Computed values

- monoclinic InGaZnO4 [No. 10], gallium-on-zinc antisite neighboring a zinc-on-gallium antisite, compositionally ordered alloy: DFT-HSE06 E_bind for Ga_Zn• + Zn_Ga× -> (Ga_Zn–Zn_Ga)• (positive means attraction) 0.10 eV, E_bind for Ga_Zn• + Zn_Ga′ -> (Ga_Zn–Zn_Ga)× (positive means attraction) 0.52 eV
- CaLa2Se4 [I-42d], (101) surface, ending in half a plane of La over Se and Ca, from the bulk band edges: DFT-HSE06 IP 4.6 eV
- orthorhombic TaW2Mo [No. 71], (101) face, top layer Mo, then W and, on the other side, top layer W, then Ta: DFT-r2SCAN mean surface excess energy per unit area 3.78 J/m^2, tensile surface stress averaged over both faces and all in-plane directions 3.7 N/m
- wollastonite-type CaGeO3, (010) face, top layer Ge, then CaO, from the bulk band edges: DFT-HSE06 EA 1.5 eV
- Ni3Si0.5Fe0.5 [No. 221], random substitutional alloy: DFT-r2SCAN mean absolute spin magnetic moment within Ni atomic spheres 0.54 Bohr magnetons, mean absolute spin magnetic moment within Fe atomic spheres 3.22 Bohr magnetons
- Hf2VFe3 [R-3m], (01-12) surface, ending in half a plane of VFe over Hf: DFT-r2SCAN displacement of surface iron atoms away from the middle of the slab -0.29 angstrom, displacement of surface vanadium atoms away from the middle of the slab -0.04 angstrom
- Ta5Si1.5Ge1.5 [No. 140], random substitutional alloy: DFT-r2SCAN atomic volume 16 Å³/atom
- monoclinic V2O5 [No. 9], hydrogen at an interstitial site, growth conditions giving the lowest defect formation energy: r²SCAN with HSE06 band edges (remark: further charges may be stable) defect formation enthalpy with the Fermi energy at midgap -0.89 eV
- cubic Mn23C6 [No. 225], dilute vanadium-for-manganese substitution: DFT-r2SCAN (remark: with a chemical potential of -0.07 eV for the replaced atom) ΔH_sol (elemental solute reference) -0.63 eV
- trigonal Ba2CaTe3 [No. 164], (10-12) face, top layer Ba2CaTe3, then Ba2CaTe3: r²SCAN+rVV10 displacement of surface barium atoms away from the middle of the slab 0.00 angstrom, displacement of surface calcium atoms away from the middle of the slab -0.26 angstrom
- orthorhombic BiNbO4 [No. 36], (010) face, top layer O, then Bi, from the bulk band edges: DFT-r2SCAN EA 4.0 eV
- orthorhombic Ca2BiVO6 [No. 36], (010) face, top layer half a plane of O, then VO: DFT-r2SCAN displacement of surface oxygen atoms away from the middle of the slab -0.25 angstrom
- monoclinic MgCd2Te3 [No. 9], vacancy on the tellurium sublattice, Wyckoff site 4a, x = 0.37, y = 0.08, z = 0.12: r²SCAN+rVV10 with HSE06 band edges (remark: further charges may be stable) (2+/0) defect level above the top of the valence band 0.99 eV, (2+/0) defect level below the bottom of the conduction band 1.16 eV, (0/2−) defect level above the top of the valence band 1.84 eV, (0/2−) defect level below the bottom of the conduction band 0.31 eV
- tetragonal NiScON [No. 123], (110) face, top layer NiScON, then NiScON, from the bulk band edges: DFT-HSE06 IP 4.2 eV
- cubic ordered Hf0.125Ti0.875N [No. 225], (100) face, top layer HfTi3N4, then Ti4N4 and, on the other side, top layer Ti4N4, then HfTi3N4: DFT-r2SCAN mean surface excess energy per unit area 1.49 J/m^2, tensile surface stress averaged over both faces and all in-plane directions 3.8 N/m
- ZrSiO4 [I41/amd], interstitial H next to interstitial H: DFT-HSE06 E_bind for H_i• + H_i• -> (H_i–H_i)•• (positive means attraction) -0.22 eV, E_bind for H_i′ + H_i• -> (H_i–H_i)× (positive means attraction) 1.51 eV, E_bind for H_i′ + H_i′ -> (H_i–H_i)′′ (positive means attraction) -0.23 eV
- tetragonal LaMn4Al8 [No. 139], (100) face, top layer Al, then Al and 4 Mn: DFT-r2SCAN work function 4.4 eV
- Sr2MnTeO6 [I4/m], (121) surface, ending in half a plane of Te over SrO, from the bulk band edges: DFT-HSE06 EA 1.7 eV
- monoclinic ordered Cd0.5Zn0.5Se [No. 8], vanadium-for-zinc substitution, Wyckoff site 2a, x = 0.49, y = 0, z = 0.48: r²SCAN+rVV10 with HSE06 band edges E_ZPL (hole capture, initial charge 0) 1.29 eV, E_rel (h⁺ capture at q = 0) 0.37 eV, average phonon energy ⟨ħω⟩ for hole trapping at a defect of charge 0 22 meV, lower bound on the electron–phonon coupling strength (Huang–Rhys S) for hole capture at defect charge 0 16.8, classical hole capture barrier from the configuration coordinate diagram (initial charge 0) 0.56 eV, peak emission energy Eem for hole capture at charge 0 (if radiative) 0.92 eV
- double perovskite La2ZnPtO6, iron-for-zinc substitution: r²SCAN with HSE06 band edges (remark: further charges may be stable) photoluminescence linewidth at 300 K for recombination of a valence-band hole with the defect in charge state 0 0.38 eV
- NiO2 [P63/mmc]: DFT-HSE06 theoretical 1L band gap 3.24 eV
- rhombohedral YIn(BO3)2 [No. 148], (0001) face, top layer half a plane of In, then BO3: DFT-r2SCAN surface energy per unit area 1.4 J/m^2
- tetragonal NaS2 [No. 122], (001) face, top layer 2 S, then Na, 2 S and 2 Na, from the bulk band edges: DFT-HSE06 EA 3.0 eV
- cubic ordered ZnSe0.875S0.125 [No. 216], vacancy on the selenium sublattice, 4a site at x = 0, y = 0, z = 0, growth conditions giving the lowest defect formation energy: r²SCAN with HSE06 band edges (remark: further charges may be stable) defect formation enthalpy with the Fermi energy at midgap 1.85 eV